First-principles data

When Na2OsF7 (P1) is calculated with DFT (r2SCAN) (remark: the magnetic order is undecided), the net magnetic moment μ is 0.00 μ_B/atom. When the Li-Mn-Pd compound LiMn₂Pd₃ (#12) is calculated with DFT (r2SCAN), the net magnetic moment μ is 0.78 μ_B/atom. When W3O8 (Cmmm) is calculated with r2SCAN+U+rVV10, the net magnetic moment μ is 0.07 μ_B/atom. When AuGaSiF6 (P2) is calculated with DFT (r2SCAN), the net magnetic moment μ is 0.00 μ_B/atom.